Simulation summary

Q: What does MACE-MPA-0 (machine-learned potential) give for neutral Sc_Sr in Sr₂ScRuO₆ (space group C2/m) (30-atom supercell, elemental reference states) (remark: not the ground state)?
A: The energy of formation is -0.6 eV.

Task: estimate the DFT-r2SCAN result for neutral S_Bi (3-fold site) in a sheet of Bi₂Sb₂S₃Se₃ (cell size N_atoms = 30).
Answer: calculated E_gap (HOMO-LUMO) 0.523 eV

Task: estimate the TM result for Fe₃PtNi₄ (space group I4/mmm).
Answer: N(E) within ~0.4 eV of EF 0.770 states/eV per atom, spin polarization around the Fermi energy -58.70 % and maximum site-projected spin moment 2.899 μ_B

Q: What does DFT-r2SCAN give for the (100) surface of AgHg2BSe4 (space group I-4) (8.6 Å film)?
A: The electron affinity is 4.2 eV.

Q: What does DFT-PBEsol give for neutral Te_Pd (6-fold site) in MgPd₇As₂Te₂ (space group I4/mmm) (24-atom supercell, elemental reference states)?
A: The energy of formation is 1.9 eV.

Task: estimate the vdW-DF3-opt1 result for the (010) surface of CaPb2Te3 (space group Immm) (12.8 Å film).
Answer: ionization energy 4.7 eV

Task: estimate the DFT (LDA) result for WRh₃Al₂ (space group P4/mmm).
Answer: N(E) within ~0.4 eV of EF 0.381 states/eV per atom

Task: estimate the WC result for Ag₃Cu (space group P4/mmm).
Answer: heat of formation 0.1 eV per atom

Task: estimate the r2SCAN+SOC result for neutral Hᵢ in Mg₁₄ZnGa (space group P6̄m2) (48-atom supercell, elemental reference states) (remark: doubtful: it includes the strain energy of another functional's geometry).
Answer: energy of formation 0.2 eV

Task: estimate the MACE-MPA-0 (machine-learned potential) result for PtAg₂Cu₄ (space group R3m).
Answer: atomic volume 14 Å³/atom

Q: What does DFT (LDA) give for Ir_Si in beta-Sr₂SiO₄ (substitution level 1/4)?
A: The total spin moment ms of the cell is 3 μ_B and the maximum site-projected spin moment is 1.568 μ_B.

Q: What does PBEsol+DMFT give for Sc₂FeS₄ (space group I4₁/amd)?
A: The largest long-lived d-shell local moment in the paramagnetic state is 3.369 μ_B and the largest instantaneous d-shell moment m_inst is 3.442 μ_B.

Q: What does DFT-r2SCAN give for a (010)-oriented surface of Y₆SbTe₃S₂ (space group C2/m) (t_film = 12.3 Å)?
A: The E_surf is 1.0 J/m2.

Task: estimate the DFT-HSE06 result for Se_O (6-fold site) in Li₇TaO₆ (space group R3) (substitution level 1/24).
Answer: calculated maximum gap around the Fermi energy 4.732 eV and calculated E_gap (HOMO-LUMO) 4.732 eV

Task: estimate the DFT-HSE06 result for Ga_In in Zr₄InN₂ (space group Cmcm) (substitution level 1/4).
Answer: substitution energy E_sub -0.9 eV

Q: What does DFT-r2SCAN give for a (100)-oriented surface of Co₅NiAl₆ (space group P2/m) (t_film = 18.0 Å)?
A: The N(E) within ~0.2 eV of EF is 0.479 states/eV per atom.